Simulation summary

FeCo2Ga (Fm-3m), Zn substituting for Co, 12.5% Zn; PBEsol+DMFT; largest lasting moment of a d shell in the paramagnet 2.478 μB; largest instantaneous moment of a d shell 2.699 μB
Mg4GaSn5 (P4/mmm); WC (remark: doubtful: it includes the strain energy of another functional's geometry); formation energy -0.13 eV/atom
Rh$_2$InP (Pmmn, no. 59); HISS; calculated band gap 0.00 eV
ordered PbS$_{0.6}$Te$_{0.4}$ (R$\bar{3}$m, no. 166); DFT (LDA) (remark: doubtful: it includes the strain energy of another functional's geometry); formation energy -0.46 eV/atom
Sc$_2$MoO$_6$ (P4$_2$/mnm, no. 136); WC; hole mass (harmonic mean over directions) 2.189 m_e
Y$_2$Ni$_6$B (Fm$\bar{3}$m, no. 225), (111) surface, film 4.5 angstroms in thickness; DFT-r2SCAN; mean distance to the nearest neighbour 2.153 Å; distance between the film's outermost nuclei 2.970 Å; shortest distance between two atoms 1.980 Å
LiMgPdSn (F$\bar{4}$3m, no. 216); DFT-PBEsol; formation energy -0.61 eV/atom
Mo$_3$IrPtAl$_3$ (R3, no. 146); r²SCAN+SOC; density of states within about 0.4 eV of the Fermi level 0.761 states/eV per atom
Ag$_2$AlGaS$_4$ (I$\bar{4}$, no. 82); DFT-PBEsol; electron effective mass 0.18 m_e
MgPb$_2$Sn$_3$Te$_6$ (C2/m, no. 12), Bi incorporated on the Sn sublattice (site 2 of 2), dopant: Bi, 16.7%; DFT-HSE06; calculated widest gap near the Fermi level 0.660 eV; calculated gap between filled and empty levels 0.000 eV
ordered ZnSe$_{0.5}$Te$_{0.5}$ (Cm, no. 8), (010) surface, film 8.3 angstroms in thickness; HISS; calculated band gap 3.10 eV [expt.: bulk ZnSe0.5Te0.5 (alloy, F-43m): band gap = 2.12 eV]
Fe$_3$Ni$_5$ (Cmmm, no. 65); DFT-PBEsol; density of states within about 0.4 eV of the Fermi level 0.879 states/eV per atom; spin polarisation near the Fermi level -49.96 %; largest spin moment on one atom 2.694 μB; magnetocrystalline anisotropy (positive for an easy axis) -0.006 meV/atom; magnetocrystalline anisotropy per volume (positive for an easy axis) -0.094 MJ/m³; orbital moment of the most magnetic element 0.048 μB